{"compound": "tetragonal Ba4Sr3O2(O2)5", "space_group": "I4/mmm", "method": "HSE06 hybrid DFT", "formation energy [eV/atom]": -2.1}
{"compound": "monoclinic Al9O14", "space_group": "C2/m", "method": "r2SCAN meta-GGA", "formation energy [eV/atom]": -3.2}
{"compound": "orthorhombic Fe2NiPt2Cu", "space_group": "Fdd2", "method": "r2SCAN meta-GGA", "formation energy [eV/atom]": -0.2}
{"compound": "orthorhombic Li2Cu2SiTe4", "space_group": "Pnma", "method": "r2SCAN meta-GGA", "formation energy [eV/atom]": -0.4}